| formula | functional | d_min(C–Ir), adsorbate C to surface Ir [Å] | length of the longest C-C bond within the adsorbed species [Å] |
|---|---|---|---|
| adsorbed CH2CHCHCH2 on Ir(111) | rev-vdW-DF2 | 2.13 | 1.49 |